Simulation summary

amorphous multicomponent oxide with In, Ga and Zn cations in a mole ratio of 2:1:1, O atom (bonded to 1 In, 1 Ga and 1 Zn; 3.22 Å from the defect) at an O vacancy holding one H (charge +1; as H on metal; the missing O was bonded to 2 In and 2 Zn; nearest metals Zn at 1.8 Å, Zn at 2.0 Å, In at 2.3 Å, In at 2.6 Å and Ga at 3.4 Å)
functional: HSE06 on r2SCAN geometries
remark: such values missed their lab check; a learned potential made the glass
C_Q(¹⁷O): 4.61 MHz

isolated neutral C–Rb atom pair, lowest potential curve found, separated-atom asymptote set to zero
functional: scalar-relativistic LDA
remark: not checked against measurements
V(r = 0.4 Å): 929.2 eV
V(r = 0.45 Å): 672.6 eV
V(r = 0.5 Å): 499.2 eV
V(r = 0.6 Å): 294.1 eV
V(r = 0.7 Å): 182.6 eV
V(r = 0.8 Å): 113.6 eV

interstitial H at the coincidence interface of Si-terminated NiSi2(111) with Ti-terminated TiN(111), solute coverage 1 atom per 0.88 nm², 7:12 coincidence cell, 10.9° rotation, TiN strained -2.8% and -2.8%
functional: PBEsol
remark: the same calculation in r2SCAN missed its lab check; an idealized interface, with no sites tried inside the TiN; the conductor would break within itself first
Rice-Wang embrittlement energy per solute atom, signed negative for embrittlers and positive for cohesion enhancers, solute ending up on the NiSi₂ fracture surface: 0.09 eV

initially bare Pt(111), after adsorbing 1.2 O per nm², removal of one surface atom as Pt(g), 0.80 nm² cell
functional: r2SCAN+rVV10
remark: not checked against measurements; an upper bound; r2SCAN+rVV10's magnetism here may be an artefact
minimum removal energy over the sites sampled, any ligands coming from the surface: 7.26 eV

HCOOH(ads) on a-SiO₂, Si-CH₃ site density 4.1 /nm², associative (non-dissociative) adsorption at 0.69 nm⁻²
functional: rev-vdW-DF2//r2SCAN+rVV10
remark: not checked against measurements; one small patch, and a learned potential made the glass; at best metastable, as a reacted form is lower in r2SCAN+rVV10
adsorption energy E_ads (negative = exothermic): -0.48 eV

transition state in the aqueous oxidation of the Si-Si bond of SiH3-SiH3 (a cluster model of silicon) by H2SO5, 3 further explicit waters, etchant at 1 mol/L, its parts already together, one-step oxidation; at this point: 2 Si-O bonds form, Si-Si breaks, O-O breaks and 2 H transfers
functional: ωB97M-V/SMD//B3LYP-D4
Si–Si(leaving group) Wiberg bond index: 0.77
q_IAO(central Si): 0.55 e
IAO atomic charge on the departing Si atom: 0.41 e
WBI(Si–O, forming): 0.30

aluminum interstitial in hydrogenated SiCN glass, 39 at.% hydrogen, q = +1, mean over supercells
functional: r2SCAN
remark: the glass is a bond-switching model
Bader net charge q_B of Al at the initial site of the migration path: 2.44 e
net spin moment at the start of migration: 0 μ_B
shortest interatomic distance to Al in the initial state of migration: 1.63 Å
glass strain energy at the initial minimum of the migration path: 5.88 eV

low-density amorphous InGaZnO₄ (5.24 g/cm³), O atom (bonded to 1 In, 1 Ga and 2 Zn; 3.17 Å from the defect) at an O vacancy holding one H (charge -1; as H on metal; the missing O was bonded to 2 In and 1 Zn; nearest metals In at 1.6 Å, In at 1.8 Å, Zn at 2.2 Å, Zn at 2.6 Å and In at 3.4 Å)
functional: LAK on r2SCAN geometries
remark: such values missed their lab check; a learned potential made the glass; metals trap two of the electrons, and in HSE06 such forms are almost never as stable as charge +1
C_Q(¹⁷O): 2.96 MHz

MoSi₂ [I4/mmm], unsupported (101) film with a thickness of 1.19 nm, made, 12 atomic layers, Si termination top and bottom, bulk-truncated d_12(Si–Mo) = 0.99 Å
functional: PBEsol + non-self-consistent spin-orbit coupling on rescaled r2SCAN geometries
electronic density of states at the Fermi energy, N(E_F): 0.446 states/(eV atom)

substitutional Ga at the Si site 0.6 Å below the Co/Si-terminated CoSi(100) surface
functional: BEEF-vdW on rescaled rev-vdW-DF2 geometries
remark: the same calculation in rev-vdW-DF2 missed its lab check on pure metals
energy change on moving the impurity to this site from an equivalent site 4.4 Å below the surface: -0.32 eV

CaLiPb [P6̄m2], r2SCAN lattice parameters and atomic positions
functional: r2SCAN+SOC + Boltzmann transport with a constant relaxation time
remark: the same calculation in r2SCAN missed its lab check on Hall coefficients for a constant mean free path
ordinary Hall effect (OHE) coefficient in a weak a-axis magnetic field at 295 K (negative for electrons): 9.60 ×10⁻¹⁰ m³/C
low-field ordinary R_H (295 K, H ∥ c): 17.3 ×10⁻¹⁰ m³/C
ordinary Hall coefficient R_0 in the weak-field limit at 295 K, averaged over directions (negative for electron-like carriers): 12.2 ×10⁻¹⁰ m³/C

clean (100) facet of the cubic polymorph of TaN (distorted structure), C atom (bonded to H and 2 O, and to N of the surface) of intact adsorbed HCOOH, at a coverage of 0.65/nm²
functional: r2SCAN ΔSCF on r2SCAN+rVV10 geometries
remark: not checked against measurements; the thin slab distorts; the surface is metastable, as it has a lower form; the slab is probably too thin, so it may be 0.4 eV off; at best metastable, as a reacted form is lower
C 1s core-level shift relative to C bonded to H and 2 O in gas-phase HCOOH, with the work function of the adsorbate-free surface added: -3.67 eV
initial-state part of the C 1s shift (relative to C bonded to H and 2 O in gaseous HCOOH, after adding the adsorbate-free surface's work function): 0.06 eV
final-state (screening) part of the C 1s shift (relative to C bonded to H and 2 O in gaseous HCOOH, after adding the adsorbate-free surface's work function): -3.73 eV

a single Ru adatom at a B step (with a triangular microfacet), with Ge in every third site of its edge, of Ru(0001)
functional: transition-state theory on RPBE with PBEsol's prefactor
remark: the same calculation in r2SCAN+rVV10 missed its lab check on barriers; the adatom is metastable, as it's lower once it enters or rearranges the surface; functionals disagree on its spin; the added element's arrangement is assumed; the prefactor is assumed, and may be tenfold off
per-path rate constant for interlayer exchange down the step at 25 °C: 1e+11 s⁻¹

amorphous multicomponent oxide with In, Ga and Zn cations in a mole ratio of 1:3:6, Ga atom (bonded to 4 O; 3.90 Å from the defect) at interstitial H (charge -1; as H on metal; nearest metals Zn at 1.7 Å, In at 1.8 Å, In at 2.7 Å, Zn at 3.3 Å and In at 3.4 Å)
functional: LAK on r2SCAN geometries
remark: such values missed their lab check; a learned potential made the glass; usually not the lowest form at this charge; the sign means little, as η is near 1
⁷¹Ga quadrupole coupling constant (C_Q): -24.3 MHz

H₂ adsorbed on a freestanding MoS₂ monolayer with one S vacancy per 16 top-layer S sites, associative (non-dissociative) adsorption at 0.72 nm⁻²
functional: r2SCAN+rVV10
remark: not checked against measurements; at best metastable, as a reacted form is lower in r2SCAN+rVV10
adsorption energy E_ads (negative = exothermic): -0.03 eV

gas-phase reaction SnH3Br → SnH3 + Br
functional: ωB97M(2)//PBE0-D3(BJ)
BDE_298: 335.1 kJ/mol

the intermediate in the aqueous cleavage of the Hf-O bond of Hf(OH)3-OAl(OH)2(H2O) (a cluster model of doped or mixed HfO2) by HF with H3O⁺, 3 further explicit waters, etchant at 1 mol/L, its parts already together, a path on which the metal first binds the new group; at this point: with the bond whole and a new group other than water on the metal
functional: ωB97M-V/SMD//B3LYP-D4
Wiberg bond order between the central Hf and the leaving O: 0.42
q_IAO(central Hf): 1.83 e
IAO atomic charge on the departing O atom: -0.85 e
Wiberg bond order (WBO) of the new hafnium–fluorine bond: 0.70

In-substituted wurtzite GaN (25% cation-site substitution), zero external stress, random alloy modelled by one Ga₃₆In₁₂N₄₈ SQS, no domain walls
functional: r2SCAN
remark: the same calculation in r2SCAN+rVV10 missed its lab check
piezoelectric coefficient d33: 3.7 pm/V
piezoelectric coefficient d31: -1.9 pm/V
piezoelectric coefficient d15: -3.9 pm/V
effective piezoelectric coefficient d33,f of a clamped film along c: 2.60 pm/V

CTi [Fm3̄m], Ru_{Ti} defect, element-rich limits at μ_i = μ_i(pure element) or where a vacancy formation energy reaches zero, other compounds neglected
functional: RPBE on r2SCAN geometries
remark: not checked against measurements
dissolution energy of Ru from bulk Ru (Ti-rich): 1.83 eV
dissolution energy of Ru from bulk Ru (C-rich): 1.33 eV

amorphous Ga-Zn mixed oxide with a molar Ga-to-Zn ratio of 1:2, O atom (bonded to 1 Ga and 2 Zn; 3.36 Å from the defect) at an O vacancy (charge +2; the missing O was bonded to 1 Ga and 2 Zn; nearest metals Zn at 2.5 Å, Zn at 2.5 Å, Ga at 2.9 Å, Ga at 3.1 Å and Ga at 3.4 Å)
functional: r2SCAN
remark: not checked against measurements; a learned potential made the glass; includes a lasting rearrangement of the glass; without the cell's charged background, about 0.2 eV higher per unit of positive charge; with the core hole its sign may differ
initial-state ΔBE(O 1s) vs. the O mean in the defect-free film: -0.07 eV
O 1s binding energy shift without final-state effects, relative to the same atom in the absence of the defect: 0.02 eV

B-Ta2O5 [C2/c], Cd on Ta's site, in the growth that favours it most, with chemical potentials relative to the elements of -2.02 eV for Cd and -8.07 eV for Ta
functional: r2SCAN with HSE06 band edges + a polaron self-interaction correction
remark: not checked against measurements
energy of formation for net charge -2 with the electron chemical potential at the VBM: 8.40 eV

isolated Ru adatom on 2 ML of pseudomorphic Mo on Ta(110)
functional: r2SCAN+rVV10
remark: not checked against measurements; the added element's arrangement is assumed
surface migration energy by the hopping mechanism, easiest direction: 0.626 eV

NH₂-covered Sc/Si-terminated ScSi(010) (c < a < b setting), supercell area of 1.16 nm²
functional: rev-vdW-DF2
remark: not checked against measurements; the surface itself rearranges; lies above a mixture of thinner and denser layers in rev-vdW-DF2
integral formation energy per adsorbate at 11.2 nm⁻², NH₃(g)/H₂(g) references: -0.74 eV

the reaction Si2H6* + Cl* → SiH3SiH2* + HCl* on Rh(111) precovered with 4.0 Cl per nm², 1.01 nm² cell
functional: RPBE//rev-vdW-DF2
remark: an adsorbed state may be short-lived; a bond is so stretched that an adsorbate may be little more than its pieces; the path may rise further; only an estimate, as no saddle converged; further bonds break past the saddle; the top lies below the separated reactants or products
E_TS − E(separately adsorbed products): 1.74 eV